Computed values

amorphous In-Ga-O with In:Ga = 1:2, O atom (bonded to 1 In and 2 Ga; 3.95 Å from the defect) at an O vacancy (charge 0; the missing O was bonded to 1 In and 3 Ga; nearest metals In at 1.8 Å, Ga at 1.9 Å, Ga at 2.3 Å, Ga at 2.3 Å and Ga at 3.2 Å)
functional: HSE06 on r²SCAN geometries
remark: such values missed their lab check; a learned potential made the glass
¹⁷O QCC (C_Q): 3.16 MHz

amorphous oxide with a metal composition of In:Ga:Zn = 3:1:2, O atom (bonded to 1 In, 1 Ga and 1 Zn; to 2 In, 1 Ga and 1 Zn without the defect; 3.43 Å from the defect) at interstitial H (charge -1; as a hydroxyl; nearest metals Zn at 2.3 Å, In at 2.4 Å, In at 2.7 Å, In at 2.8 Å and In at 3.0 Å)
functional: DFT-r2SCAN
remark: such values missed their lab check; a learned potential made the glass; metals trap two of the electrons, and in HSE06 such forms are almost never as stable as charge +1; includes a lasting rearrangement of the glass
¹⁷O QCC (C_Q): 3.38 MHz
quadrupole asymmetry parameter η: 0.35

amorphous oxide with a metal composition of In:Ga:Zn = 5:1:6, O atom (bonded to 2 In and 1 Zn; 2.61 Å from the defect) at an O vacancy holding two H (charge 0; as two H on metals; the missing O was bonded to 3 In; nearest metals In at 2.0 Å, In at 2.4 Å, In at 2.5 Å, In at 2.6 Å and In at 3.1 Å)
functional: LAK on r²SCAN geometries
remark: such values missed their lab check; a learned potential made the glass; includes a lasting rearrangement of the glass
¹⁷O QCC (C_Q): 4.66 MHz

non-crystalline InGaZnO₄, O atom (bonded to 1 Ga and 2 Zn; to 1 In, 1 Ga and 2 Zn without the defect; 3.53 Å from the defect) at interstitial H (charge -1; as H on metal; nearest metals In at 1.8 Å, In at 2.0 Å, Ga at 2.7 Å, Zn at 2.7 Å and Zn at 3.0 Å)
functional: HSE06 on r²SCAN geometries
remark: such values missed their lab check; a learned potential made the glass; usually not the lowest form at this charge; includes a lasting rearrangement of the glass; the sign means little, as η is near 1
¹⁷O QCC (C_Q): 3.60 MHz

amorphous In-Zn-O with In:Zn = 5:1, O atom (bonded to 4 In at 2.10 to 2.37 Å), quenched structure 2, no defects
functional: LAK on r²SCAN geometries
remark: such values missed their lab check; a learned potential made the glass
¹⁷O QCC (C_Q): 2.74 MHz

amorphous oxide with a metal composition of In:Ga:Zn = 5:1:3, O atom (bonded to 1 In and 2 Ga; 3.64 Å from the defect) at an O vacancy holding one H (charge -1; as H on metal; the missing O was bonded to 2 In, 1 Ga and 1 Zn; nearest metals In at 1.8 Å, In at 1.9 Å, In at 2.7 Å, In at 3.3 Å and Ga at 3.6 Å)
functional: DFT-r2SCAN
remark: such values missed their lab check; a learned potential made the glass; it may ionize in a larger cell; metals trap two of the electrons, and in HSE06 such forms are almost never as stable as charge +1
¹⁷O QCC (C_Q): 3.69 MHz
quadrupole asymmetry parameter η: 0.39

amorphous In-Ga-O with In:Ga = 1:1, O atom (bonded to 2 In and 1 Ga; 3.91 Å from the defect) at interstitial H (charge -1; as a hydroxyl; nearest metals Ga at 2.3 Å, In at 2.5 Å, In at 2.8 Å, In at 3.1 Å and In at 3.4 Å)
functional: DFT-r2SCAN
remark: such values missed their lab check; a learned potential made the glass; metals trap two of the electrons, and in HSE06 such forms are almost never as stable as charge +1; includes a lasting rearrangement of the glass
¹⁷O QCC (C_Q): 3.04 MHz
quadrupole asymmetry parameter η: 0.18

amorphous oxide with a metal composition of In:Ga:Zn = 1:3:6, O atom (bonded to 1 Ga and 3 Zn; to 1 Ga and 2 Zn without the defect; 2.94 Å from the defect) at an O vacancy holding two H (charge +2; as one H on metal and a hydroxyl; the missing O was bonded to 1 Ga and 3 Zn; nearest metals Ga at 1.7 Å, Zn at 2.0 Å, Zn at 2.1 Å, Zn at 2.4 Å and Ga at 3.3 Å)
functional: DFT-r2SCAN
remark: such values missed their lab check; a learned potential made the glass; includes a lasting rearrangement of the glass
¹⁷O QCC (C_Q): -3.29 MHz
quadrupole asymmetry parameter η: 0.86

amorphous Ga-Zn-O with Ga:Zn = 5:1, O atom (bonded to 3 Ga; 3.44 Å from the defect) at interstitial H (charge +1; as a hydroxyl; nearest metals Ga at 2.5 Å, Ga at 2.5 Å, Zn at 2.6 Å, Zn at 2.9 Å and Ga at 3.1 Å)
functional: DFT-r2SCAN
remark: such values missed their lab check; a learned potential made the glass
¹⁷O QCC (C_Q): 5.94 MHz
quadrupole asymmetry parameter η: 0.26

amorphous Ga-Zn-O with Ga:Zn = 2:1, O atom (bonded to 1 Ga and 3 Zn; 3.85 Å from the defect) at interstitial H (charge -1; as a hydroxyl; nearest metals Zn at 2.6 Å, Zn at 2.6 Å, Zn at 2.6 Å, Zn at 2.7 Å and Zn at 2.7 Å)
functional: HSE06 on r²SCAN geometries
remark: such values missed their lab check; a learned potential made the glass; metals trap two of the electrons, and in HSE06 such forms are almost never as stable as charge +1; includes a lasting rearrangement of the glass
¹⁷O QCC (C_Q): 3.98 MHz

amorphous oxide with a metal composition of In:Ga:Zn = 1:1:2, O atom (bonded to 1 In and 3 Zn at 1.97 to 2.11 Å), quenched structure 3, no defects
functional: r²SCAN with semicore states
remark: such values missed their lab check; a learned potential made the glass
¹⁷O QCC (C_Q): 3.19 MHz

amorphous oxide with a metal composition of In:Ga:Zn = 2:1:3, O atom (bonded to 1 In, 2 Ga and 1 Zn at 1.84 to 2.18 Å), quenched structure 2, no defects
functional: HSE06 on r²SCAN geometries
remark: such values missed their lab check; a learned potential made the glass
¹⁷O QCC (C_Q): 2.44 MHz